DFT results

DFT (r2SCAN) predicts that LaPtNi2Pd2 (Cmmm) has a mean distance from Ni to its 8 nearest neighbours of 2.668 Å.